Simulation summary

When AgMg₂F₅ (space group Cmcm, No. 63) is calculated with HSE06 hybrid DFT, the magnetic moment is 0.00 μB per atom.

We ran r2SCAN+U on K₂Fe₄O₇ (space group P3̄1m, No. 162) and found that its formation energy is -1.77 eV per atom.

We ran the RPA on a reaction (on r2SCAN's orbitals, with some energies from r2SCAN) on IrSbTe (space group P2₁3, No. 198) (remark: with the correction of another form of a product) and found that its energy to give off solid Sb by the RPA is 1.02 eV per Sb atom.

When Co₂As₂O₅ (space group P1̄, No. 2) is calculated with r2SCAN+U, the bulk modulus is 47 GPa.

We ran r2SCAN meta-GGA on Gd₂Fe₂CP₂ (space group C2/m, No. 12) and found that its shear modulus is 67 GPa and its Young's modulus is 162 GPa.

We ran r2SCAN meta-GGA on the (11-2) surface of Mn3Ga4 (space group C2/m) and found that its work function is 4.36 eV.

When SrIr₂Al₃ (space group Cmcm, No. 63) is calculated with r2SCAN meta-GGA, the density is 8.07 g/cm³, the energy above competing phases is 4 meV/atom, the cohesive energy is 5.29 eV/atom and the states at Fermi level is 0.37 per eV per atom.

When CaGeTe₂ (space group Pm, No. 6) is calculated with HSE06 hybrid DFT, the calculated least direct gap is 1.41 eV.

We ran r2SCAN meta-GGA on the (105) face of YFe₂Ge₂ (space group I4/mmm, No. 139) and found that its work function is 3.79 eV.

We ran r2SCAN meta-GGA on the (111) face of CaPb₇ (space group Fm3̄m, No. 225) and found that its surface energy is 0.35 J/m².

We ran r2SCAN meta-GGA on Fe₂Si₃ (space group P3̄m1, No. 164) and found that its density is 5.59 g/cm³, its energy above competing phases is 107 meV/atom, its cohesive energy is 4.84 eV/atom and its states at Fermi level is 0.62 per eV per atom.

When half-Heusler TiPdSn (temperature: 300, doping: 20) is calculated with r2SCAN with spin-orbit coupling, the conductivity mass with 10²⁰ electrons per cm³ at 300 K is 1.07 mₑ, the peak power factor with electrons at 300 K for 10 fs is 13.4 μW/(cm K²), the peak power factor with electrons at 300 K for 10 fs along the best axis is 13.4 μW/(cm K²), the conductivity mass with 10²⁰ holes per cm³ at 300 K is 1.51 mₑ, the peak power factor with holes at 300 K for 10 fs is 16.5 μW/(cm K²) and the peak power factor with holes at 300 K for 10 fs along the best axis is 16.5 μW/(cm K²).